First-principles data

crystal; functional; calculated lowest direct band-gap energy E_dir [eV]
3R-copper aluminum oxide; PBEsol+D3(BJ); 2.492